When the (112̄) surface of CuNa₄O₃ [Cc] is calculated with r2SCAN (remark: may be polar), the E_surf is 0.61 J m⁻².